{"compound": "OH-terminated amorphous SiO2 (4.1 OH nm⁻²)", "system": "reaction O-H* + Ru(EtCp)(NC4H4) → O-Ru(EtCp)* + pyrrole (Ru(EtCp)(NC4H4) = (ethylcyclopentadienyl)(pyrrolyl)ruthenium) at a full inhibitor layer of bis(dimethylamino)dimethylsilane (bound by SiMe2(NMe2)2 + H* → SiC4H12N* + C2H7N; 2.1 per nm²), less one molecule per cell,, 1.45 nm² cell, gas at 10 Pa", "method": "transition-state theory on HSE06-D3(BJ)//r2SCAN+rVV10", "remark": "not checked against measurements; no saddle was found; one patch of a glass that a learned potential made; the products lie above the transition state; the reference layer relaxed to a lower form; the slab has a lower form; with estimated vibrations", "log10 of the fraction of impinging molecules that react at 250 °C": -10.8}
{"compound": "amorphous InGaZnO4 with a surface OH density of 6.9 nm⁻²", "system": "surface Zn atom (bonded to 4 O; 1.1 Å below the adsorbate-free surface's top heavy atom) beside intact adsorbed MoF6, coverage 0.86 per nm²", "method": "HSE06 ΔSCF on r2SCAN+rVV10 geometries", "remark": "its lab check passed, but had no case like this; one small patch, and a learned potential made the glass; the surface is metastable, as it has a lower form; at best metastable, as a reacted form is lower; a bond of the surface opens", "Zn 2p3/2 binding energy shift relative to the substrate peak [eV]": 1.15}
{"compound": "amorphous Si3N4 with 4.3×10¹⁴ cm⁻² NH2 and 4.3×10¹⁴ cm⁻² NH", "system": "reaction N-H* + MoO2(acac)2 → N-MoO2(acac)* + Hacac (MoO2(acac)2 = bis(acetylacetonato)dioxomolybdenum) at a full inhibitor layer of acetic acid (bound by AcOH + NH2* → C2H3O2* + NH3; 4.3 per nm²), less one molecule per cell,, 1.16 nm² cell, gas at 10 Pa", "method": "transition-state theory on rev-vdW-DF2//r2SCAN+rVV10", "remark": "not checked against measurements; its edge-sharing tetrahedra may be unusually reactive; one patch of a glass that a learned potential made; the slab has a lower form; with estimated vibrations", "log10 of the reverse rate constant in s⁻¹ at 250 °C": 1.6, "log10 of the fraction of impinging molecules that react at 250 °C": -14.1}
{"compound": "CH3C(O)OOH + SiH3F reaction yielding CH3COOH + SiH2F(OH) in water", "system": "undissociated molecules at 1 mol/L in pure water, no explicit solvent", "method": "LC-ωPBE-D3(BJ)/SMD//B3LYP-D4", "remark": "checked against only a few measurements", "free-energy change ΔG from reactants to products at 25 °C [kJ mol⁻¹]": -447.7}
{"compound": "GaP (gallium(III) phosphide)", "system": "Va_Ga, charge -1, spin 1, about C3v symmetry, nucleus: Ga with 4 P at 2.36 to 2.37 Å, 4.61 Å from the atom with the most spin, mean of 3 alike", "method": "PBEsol on HSE06 geometries", "remark": "the isotropic part lacks core polarization", "⁶⁹Ga isotropic hyperfine coupling [MHz]": -4.59, "Ga-69 dipolar hyperfine constant A_dip (A∥ = A_iso + 2A_dip) [MHz]": -0.12}
{"compound": "gas-phase ligand exchange between SiCl4 and BH3 to form SiHCl3 and BH2Cl", "method": "ωB97M-V//ωB97X-D3(BJ)", "Eckart tunneling correction factor for the highest transition state at 100 °C": 1, "Eckart tunneling correction factor for the highest transition state at 200 °C": 1, "Eckart tunneling correction factor for the highest transition state at 300 °C": 1, "Eckart tunneling correction factor for the highest transition state at 400 °C": 1}
{"compound": "bare (100) face of TiN", "system": "reaction Mo(PhEt)2 → Mo(PhEt)* + PhEt* (Mo(PhEt)2 = bis(ethylbenzene)molybdenum) at a full inhibitor layer of bis(dimethylamino)dimethylsilane (bound by SiMe2(NMe2)2 → SiC4H12N* + C2H6N*; 1.1 per nm²), 1.78 nm² cell, gas at 10 Pa", "method": "transition-state theory on optB88-vdW//r2SCAN+rVV10", "remark": "not checked against measurements; a structure isn't fully relaxed; from a constrained structure, not a true saddle; the final products' energy is unknown; with estimated vibrations", "common logarithm of the net per-site reaction rate in s⁻¹ at 150 °C, competition from other reactions ignored": -43.9, "common logarithm of the net per-site reaction rate in s⁻¹ at 250 °C, competition from other reactions ignored": -35.9, "common logarithm of the net per-site reaction rate in s⁻¹ at 350 °C, competition from other reactions ignored": -30.4}
{"compound": "Mo-terminated A15 Mo3Al(110) with a flat, clean surface", "system": "cut with its top layer 0.87 Å above the next (Al) layer, primitive surface cell", "method": "r2SCAN", "remark": "not checked against measurements", "interband reflection fraction for electrons": 0.35}
{"compound": "amorphous Al2O3 with 7.2 OH per nm²", "system": "reaction O-H* + MoO2Cl2 → O-MoO2Cl* + HCl at a full inhibitor layer of CF3COOH (bound by CF3COOH + OH* → C2O2F3* + H2O; 3.6 per nm²), 1.11 nm² cell, gas at 10 Pa", "method": "transition-state theory on r2SCAN+rVV10", "remark": "not checked against measurements; an unconfirmed saddle; one patch of a glass that a learned potential made; the slab has a lower form; with estimated vibrations", "Arrhenius activation energy Ea with the adsorbed state as initial state, T = 400 °C [eV]": 1.47, "log10 of the forward prefactor in s⁻¹ at 400 °C, with the adsorbed state as the initial state": 13.2, "lg(k/s⁻¹) for the reaction starting from the adsorbed state, 400 °C": 2.2, "log10 of the fraction of impinging molecules that react at 400 °C": -9.8}
{"compound": "bare W(110)", "system": "reaction EtSH → C2H5S* + H* (by C-H scission; EtSH = ethanethiol), 1.13 nm² cell", "method": "optB88-vdW//r2SCAN+rVV10", "remark": "not checked against measurements", "reaction energy to the adsorbed products, relative to the separated reactants [eV]": -1.84}
{"compound": "O vacancy with added 2 H near the interface of amorphous Al2O3 on β-Ga2O3(-201)", "system": "1.1 Å into the amorphous Al2O3 from interface 1", "method": "HSE06", "remark": "one site in one model; shallow levels aren't counted; the passivant doesn't stay bonded at the defect; a nearby site is lower; a lower state of another sort isn't counted; includes a wider rearrangement of the stack; its depth differs with its charge", "stable charge with the Fermi level at the VBM of β-Ga2O3 [e]": 4, "stable charge with the Fermi level at the CBM of β-Ga2O3 [e]": 2}
{"compound": "CH2CHCH_ad → CHCHCH_ad + H_ad on δ-Ni2Si (100) (Ni-terminated, axes b < a < c)", "method": "harmonic transition-state theory on optB88-vdW//rev-vdW-DF2", "remark": "the same calculation in rev-vdW-DF2 missed its lab check on barriers", "log10 kf(200 °C) in s⁻¹": 7.9, "log10 kf(300 °C) in s⁻¹": 8.8, "log10 kf(400 °C) in s⁻¹": 9.5, "log10 of the backward rate constant in site⁻¹ s⁻¹ at 300 °C and unit coverages": 9.0}
{"compound": "reaction RuCp2* + O* → Ru(cyclo[CCHCHCHCH])(Cp)* + OH* on Ru(10-15)", "method": "harmonic transition-state theory on rev-vdW-DF2", "remark": "this method missed its lab check on barriers", "log10 of the backward rate constant in site⁻¹ s⁻¹ at 300 °C and unit coverages": -1.4}
{"compound": "o-hafnia", "space_group": "No. 29", "system": "vanadium atom occupying a hafnium lattice site", "method": "r2SCAN", "closest vanadium–oxygen distance, charge state -2 [Å]": 2.09, "off-center displacement of V (charge state -2) [Å]": 0.26}
{"compound": "gas-phase dissociation Mo(NtBu)Cl2⁻ → MoCl2⁻ + NtBu", "method": "ωB97M-V//ωB97X-D3(BJ)", "remark": "not checked against measurements; a ground state's spin is unsure", "ΔE_diss(0 K) [eV]": 4.02}
{"compound": "gas-phase ion-pair formation e⁻ + SiH(NHMe) → SiH⁻ + NHMe⁺ (rearranged) + e⁻", "method": "PBE0-D3(BJ)//ωB97X-D3(BJ)", "remark": "not checked against measurements", "thermochemical threshold at 0 K [eV]": 8.93}